YPtAuIn [No. 216]
functional: r2SCAN meta-GGA
unit-cell parameter a: 6.860 Å

SrCoO6At [No. 149]
functional: r2SCAN meta-GGA
unit-cell parameter a: 5.151 Å
c: 5.454 Å

Sn2Pt2S5Se3 [No. 6], Sb at the S position (site 2 of 5), 1 in 10
functional: r2SCAN+D3(BJ)
unit-cell parameter a: 6.431 Å
b-axis length: 3.657 Å
c: 11.53 Å
average distance from the dopant site to its 3 nearest neighbors: 2.823 Å
relative change in mean atomic volume: 1.282 %

HgZn5Te6 [R3], Br substituting for Te (site 2 of 4), 1 in 12
functional: DFT (PBEsol)
unit-cell parameter a: 7.566 Å
c: 21.20 Å
average distance from the dopant site to its 4 nearest neighbors: 2.777 Å
relative change in mean atomic volume: 1.070 %